Simulation summary

With transition-state theory on rev-vdW-DF2//r2SCAN+rVV10, we obtain for bis(ethylcyclopentadienyl)ruthenium adsorbed on a full inhibitor layer of pyridine (bound by pyridine → C5H4N* + ½ H2; 4.7 per nm²), less one molecule per cell, on bare tungsten(110) (at a gas pressure of 10 Pa, in a 1.48 nm² simulation cell) (remark: not checked against measurements; with estimated vibrations) a common logarithm of the fraction of sites occupied by the intact molecule at equilibrium at 250 °C, disregarding reactions of -4.7.